Calculated properties

LaB2C in Pbam, (121) surface
functional: r2SCAN
specific surface energy: 1.2 J/m²